Calculated properties

PBEsol run on Mg₃Zn₅S₅Te₃ (P3m1), antimony substitutional on zinc (site 5 of 5), 1 out of 15 finished: total spin magnetic moment of the cell = 0.948 Bohr magnetons, largest atomic spin magnetic moment = 0.318 Bohr magnetons
HSE06 run on MgCd₃Te₄ (Pmm2), manganese substitutional on cadmium (site 1 of 2), 1 out of 12 finished: calculated maximum gap around the Fermi energy = 1.938 eV, calculated highest occupied to lowest unoccupied eigenvalue gap = 1.938 eV, total spin magnetic moment of the cell = 5 Bohr magnetons, largest atomic spin magnetic moment = 4.487 Bohr magnetons